DFT results

Crystal & Case & Method & Remark & Result \\
\hline
gaseous NiBr⁻ & triplet, anion of: nickel monobromide & ωB97X-D3(BJ) & a ground state's spin is unsure & zero-point energy correction 0.012 eV; ω$_{e}$ 200 cm⁻¹ \\
gaseous GeMeCl⁺ & doublet, cation of: chloro(methyl)germanium & ωB97X-D3(BJ) & - & zero-point energy correction 1.005 eV; smallest harmonic wavenumber 76 cm⁻¹; highest vibrational frequency in the harmonic approximation 3217 cm⁻¹ \\
gaseous MoCl4(NEtMe) & name: tetrachloro(ethylmethylamido)molybdenum & ωB97X-D3(BJ) & - & zero-point energy correction 3.187 eV \\
gaseous InMe(O2CH)⁺ & singlet, cation of: (formato)(methyl)indium & ωB97X-D3(BJ) & - & zero-point energy correction 1.645 eV \\
gaseous AlHBr & name: bromohydridoaluminium & ωB97X-D3(BJ) & - & zero-point energy correction 0.175 eV \\
gaseous SnMe2F⁺ & singlet, cation of: fluorodimethyltin & ωB97X-D3(BJ) & - & zero-point energy correction 2.035 eV \\
gaseous GaMe(tBu)⁻ & singlet, anion of: (tert-butyl)(methyl)gallium & ωB97X-D3(BJ) & - & zero-point energy correction 4.180 eV \\
gaseous Ru(C4H6)(CO)3⁻ & doublet, rearranged, anion of: (butadiene)tricarbonylruthenium & ωB97X-D3(BJ) & - & zero-point energy correction 3.008 eV \\
gaseous RhHCl⁻ & triplet, anion of: chlorohydridorhodium & ωB97X-D3(BJ) & - & zero-point energy correction 0.154 eV \\
gaseous SbI⁺ & doublet, cation of: antimony monoiodide & ωB97X-D3(BJ) & - & zero-point energy correction 0.017 eV; ω$_{e}$ 279 cm⁻¹ \\
gaseous Ru(CO)3(PH3) & name: tricarbonyl(phosphine)ruthenium & ωB97X-D3(BJ) & - & zero-point energy correction 1.451 eV \\
gaseous SiF(NMe2)2⁻ & singlet, anion of: bis(dimethylamido)fluorosilicon & ωB97X-D3(BJ) & - & zero-point energy correction 4.524 eV \\
gaseous IrF2Cl⁺ & quartet, cation of: chlorodifluoroiridium & ωB97X-D3(BJ) & a ground state's spin is unsure & zero-point energy correction 0.159 eV \\
gaseous TeF5 & name: tellurium pentafluoride & ωB97X-D3(BJ) & - & zero-point energy correction 0.301 eV; smallest harmonic wavenumber 131 cm⁻¹; highest vibrational frequency in the harmonic approximation 734 cm⁻¹ \\
gaseous Ru(Me-amd)2(CO) & name: carbonylbis(N,N'-dimethylacetamidinato)ruthenium & ωB97X-D3(BJ) & - & zero-point energy correction 7.412 eV \\
gaseous RhCp(CO)(NMe3)⁻ & doublet, anion of: carbonyl(cyclopentadienyl)(trimethylamine)rhodium & ωB97X-D3(BJ) & - & zero-point energy correction 5.759 eV \\
gaseous HfCp(OH)3 & name: (cyclopentadienyl)trihydroxohafnium & ωB97X-D3(BJ) & - & zero-point energy correction 3.298 eV \\
gaseous AlH(SiMe3) & name: hydrido(trimethylsilyl)aluminium & ωB97X-D3(BJ) & - & zero-point energy correction 3.193 eV \\
gaseous Fe(C6H6)⁻ & quartet, anion of: (benzene)iron & ωB97X-D3(BJ) & a ground state's spin is unsure & zero-point energy correction 2.713 eV \\
gaseous Ta(O)H⁺ & doublet, cation of: hydridooxotantalum & ωB97X-D3(BJ) & a ground state's spin is unsure & zero-point energy correction 0.234 eV \\
gaseous Hf(NEtMe)4⁺ & doublet, cation of: tetrakis(ethylmethylamido)hafnium (TEMAH) & ωB97X-D3(BJ) & - & zero-point energy correction 12.070 eV \\
gaseous ReCl5⁻ & quartet, anion of: rhenium pentachloride & ωB97X-D3(BJ) & - & zero-point energy correction 0.163 eV; smallest harmonic wavenumber 59 cm⁻¹; highest vibrational frequency in the harmonic approximation 404 cm⁻¹ \\
gaseous GeMe & name: methylgermanium & ωB97X-D3(BJ) & - & zero-point energy correction 0.932 eV; smallest harmonic wavenumber 529 cm⁻¹; highest vibrational frequency in the harmonic approximation 3138 cm⁻¹ \\
gaseous PHBr2⁺ & doublet, cation of: dibromophosphine & ωB97X-D3(BJ) & - & zero-point energy correction 0.316 eV \\
gaseous GeHMeCl⁻ & singlet, anion of: chlorohydrido(methyl)germanium & ωB97X-D3(BJ) & - & zero-point energy correction 1.186 eV; smallest harmonic wavenumber 148 cm⁻¹; highest vibrational frequency in the harmonic approximation 3127 cm⁻¹ \\
gaseous Hf(SiH3)(OMe)3 & name: trimethoxo(silyl)hafnium & ωB97X-D3(BJ) & - & zero-point energy correction 4.054 eV \\
gaseous SiMeCl3 & name: trichloro(methyl)silane & ωB97X-D3(BJ) & - & zero-point energy correction 1.168 eV; smallest harmonic wavenumber 155 cm⁻¹; highest vibrational frequency in the harmonic approximation 3164 cm⁻¹ \\
gaseous RhMe(CO)⁺ & doublet, cation of: carbonyl(methyl)rhodium & ωB97X-D3(BJ) & - & zero-point energy correction 1.202 eV; smallest harmonic wavenumber 101 cm⁻¹; highest vibrational frequency in the harmonic approximation 3190 cm⁻¹ \\
gaseous GeCl4(NH3)⁻ & doublet, in loosely held pieces, anion of: amminetetrachlorogermanium & ωB97X-D3(BJ) & - & zero-point energy correction 1.109 eV \\
gaseous HfCl3(NiPr2) & name: trichloro(diisopropylamido)hafnium & ωB97X-D3(BJ) & - & zero-point energy correction 5.436 eV \\
gaseous GaH3(AsH3)⁺ & doublet, cation of: (arsine)trihydridogallium & ωB97X-D3(BJ) & - & zero-point energy correction 1.171 eV; smallest harmonic wavenumber 67 cm⁻¹; highest vibrational frequency in the harmonic approximation 2397 cm⁻¹ \\
gaseous SnBr4⁻ & doublet, anion of: tin tetrabromide & ωB97X-D3(BJ) & - & zero-point energy correction 0.066 eV; smallest harmonic wavenumber 24 cm⁻¹; highest vibrational frequency in the harmonic approximation 234 cm⁻¹ \\